{"formula": "loss of one H atom from adsorbed CH3CC to the Ru(10-15) surface, leaving CH2CC* and H*", "xc": "harmonic transition-state theory on r2SCAN+rVV10//rev-vdW-DF2", "remark": "the same calculation in rev-vdW-DF2 missed its lab check on barriers", "log₁₀ of the forward rate constant kf (s⁻¹) at 200 °C": 9.9, "log₁₀ of the forward rate constant kf (s⁻¹) at 300 °C": 10.3, "log₁₀ of the forward rate constant kf (s⁻¹) at 400 °C": 10.6, "log10 of the backward rate constant in site⁻¹ s⁻¹ at 300 °C and unit coverages": 7.0}
{"formula": "loss of one O atom from adsorbed PF2O to the Mo(110) surface, leaving PF2* and O*", "xc": "harmonic transition-state theory on rev-vdW-DF2", "remark": "this method missed its lab check on barriers", "log₁₀ of the forward rate constant kf (s⁻¹) at 200 °C": 7.8, "log₁₀ of the forward rate constant kf (s⁻¹) at 300 °C": 8.8, "log₁₀ of the forward rate constant kf (s⁻¹) at 400 °C": 9.4, "log10 of the backward rate constant in site⁻¹ s⁻¹ at 300 °C and unit coverages": 0.8}
{"formula": "dissociation of adsorbed SiClF3 into adsorbed SiF3 and Cl on Si/Ti-terminated C54 TiSi2(131) (a < b < c setting)", "xc": "harmonic transition-state theory on RPBE//rev-vdW-DF2", "log₁₀ of the forward rate constant kf (s⁻¹) at 200 °C": 9.0, "log₁₀ of the forward rate constant kf (s⁻¹) at 300 °C": 9.6, "log₁₀ of the forward rate constant kf (s⁻¹) at 400 °C": 10.0, "log10 of the backward rate constant in site⁻¹ s⁻¹ at 300 °C and unit coverages": -4.0, "log10 of the reactive sticking probability at 300 °C": -6.7}
{"formula": "reaction Ni(tmeda)* → Ni(CH3N(CH3)CH2CHN(CH3)CH3)* + H* on Al/Ni-terminated NiAl(110)", "case": "tmeda: tetramethylethylenediamine", "xc": "harmonic transition-state theory on optB88-vdW//rev-vdW-DF2", "remark": "the same calculation in rev-vdW-DF2 missed its lab check on barriers; the barrier may be too low, as DFT didn't follow the whole path", "log₁₀ of the forward rate constant kf (s⁻¹) at 200 °C": 2.2, "log₁₀ of the forward rate constant kf (s⁻¹) at 300 °C": 4.2, "log₁₀ of the forward rate constant kf (s⁻¹) at 400 °C": 5.7, "log10 of the backward rate constant in site⁻¹ s⁻¹ at 300 °C and unit coverages": 6.7}
{"formula": "SiClI(ads) → SiI(ads) + Cl(ads) on Si-terminated TaSi2(10-12)", "xc": "harmonic transition-state theory on rev-vdW-DF2", "remark": "this method missed its lab check on barriers", "log₁₀ of the forward rate constant kf (s⁻¹) at 200 °C": 8.5, "log₁₀ of the forward rate constant kf (s⁻¹) at 300 °C": 9.2, "log₁₀ of the forward rate constant kf (s⁻¹) at 400 °C": 9.7, "log10 of the backward rate constant in site⁻¹ s⁻¹ at 300 °C and unit coverages": 3.3}
{"formula": "SiCl3I* dissociation to SiCl3* + I* on the CoSi(100) surface exposing both Co and Si", "xc": "harmonic transition-state theory on rev-vdW-DF2", "remark": "this method missed its lab check on barriers", "log₁₀ of the forward rate constant kf (s⁻¹) at 200 °C": 11.2, "log₁₀ of the forward rate constant kf (s⁻¹) at 300 °C": 11.5, "log₁₀ of the forward rate constant kf (s⁻¹) at 400 °C": 11.6, "log10 of the backward rate constant in site⁻¹ s⁻¹ at 300 °C and unit coverages": -0.9, "log10 of the reactive sticking probability at 300 °C": 0.0}
{"formula": "loss of one H atom from adsorbed CH2CH to the Rh(211) surface, leaving C2H2* and H*", "xc": "harmonic transition-state theory on RPBE//rev-vdW-DF2", "log₁₀ of the forward rate constant kf (s⁻¹) at 200 °C": 6.8, "log₁₀ of the forward rate constant kf (s⁻¹) at 300 °C": 7.8, "log₁₀ of the forward rate constant kf (s⁻¹) at 400 °C": 8.5, "log10 of the backward rate constant in site⁻¹ s⁻¹ at 300 °C and unit coverages": 6.0}
{"formula": "SiF2I2* dissociation to SiFI2* + F* on the NiSi(111) surface exposing both Ni and Si", "xc": "harmonic transition-state theory on optB88-vdW//rev-vdW-DF2", "remark": "the same calculation in rev-vdW-DF2 missed its lab check on barriers; only an estimate, as no saddle converged", "log₁₀ of the forward rate constant kf (s⁻¹) at 200 °C": 2.3, "log₁₀ of the forward rate constant kf (s⁻¹) at 300 °C": 4.1, "log₁₀ of the forward rate constant kf (s⁻¹) at 400 °C": 5.4, "log10 of the backward rate constant in site⁻¹ s⁻¹ at 300 °C and unit coverages": -8.1, "log10 of the reactive sticking probability at 300 °C": -7.6}
{"formula": "the reaction CH3NCH* → CH3N* + CH* on Si-terminated hexagonal MoSi2(10-11)", "xc": "harmonic transition-state theory on optB88-vdW//rev-vdW-DF2", "remark": "the same calculation in rev-vdW-DF2 missed its lab check on barriers; the barrier may be too low, as DFT didn't follow the whole path", "log₁₀ of the forward rate constant kf (s⁻¹) at 200 °C": 2.5, "log₁₀ of the forward rate constant kf (s⁻¹) at 300 °C": 4.4, "log₁₀ of the forward rate constant kf (s⁻¹) at 400 °C": 5.7, "log10 of the backward rate constant in site⁻¹ s⁻¹ at 300 °C and unit coverages": 1.0}
{"formula": "the reaction Cu(cyclo[CH2CH2CHCHCH2CHCHCH])* → Cu* + cyclo[CH2CH2CHCHCH2CHCHCH]* on Al-terminated θ-CuAl2(001)", "xc": "harmonic transition-state theory on r2SCAN+rVV10//rev-vdW-DF2", "remark": "the same calculation in rev-vdW-DF2 missed its lab check on barriers; the saddle has no imaginary mode on a rigid slab; the surface itself rearranges", "log₁₀ of the forward rate constant kf (s⁻¹) at 200 °C": 6.8, "log₁₀ of the forward rate constant kf (s⁻¹) at 300 °C": 7.9, "log₁₀ of the forward rate constant kf (s⁻¹) at 400 °C": 8.7}
{"formula": "the reaction IrCl* → Ir* + Cl* on Ir(111) precovered with 16.5 Si per nm²", "case": "1.03 nm² cell", "xc": "harmonic transition-state theory on RPBE//rev-vdW-DF2", "remark": "the surface itself rearranges; the layer rearranges into a lower form than its reference; an adsorbed state may be short-lived; the layer has a lower arrangement that the search missed; the saddle has no imaginary mode on a rigid slab; counts from the reactant's rearranged layer; the top may be too high, as its layer is in a higher form than the reactant's; the layer is metastable", "log₁₀ of the forward rate constant kf (s⁻¹) at 200 °C": 8.2, "log₁₀ of the forward rate constant kf (s⁻¹) at 300 °C": 8.9, "log₁₀ of the forward rate constant kf (s⁻¹) at 400 °C": 9.4}
{"formula": "CHNH2(ads) → CNH2(ads) + H(ads) on Al-terminated Al3Ta(110)", "xc": "harmonic transition-state theory on optB88-vdW//rev-vdW-DF2", "remark": "the same calculation in rev-vdW-DF2 missed its lab check on barriers", "log₁₀ of the forward rate constant kf (s⁻¹) at 200 °C": 5.4, "log₁₀ of the forward rate constant kf (s⁻¹) at 300 °C": 6.9, "log₁₀ of the forward rate constant kf (s⁻¹) at 400 °C": 7.9, "log10 of the backward rate constant in site⁻¹ s⁻¹ at 300 °C and unit coverages": 12.4}